Calculated properties

| Formula | Space group | Method | Bulk modulus [GPa] |
|---|---|---|---|
| La-Mn-Rh compound La2MnRh2 | #71 | r2SCAN | 83 |
| SrHf(BO3)2 | #148 | r2SCAN | 112 |
| Au4Al3 | I4/mmm | r2SCAN | 129 |
| La-Ag-Al compound La2Ag5Al5 | #47 | r2SCAN | 91 |
| magnesium copper germanide Mg3Cu4Ge2 | #189 | r2SCAN | 91 |
| beta-YAl3 | R-3m | r2SCAN | 76 |
| Y2MnB10 | Pbam | r2SCAN | 185 |
| nickel rhodium sulfide Ni2RhS4 | #2 | r2SCAN | 103 |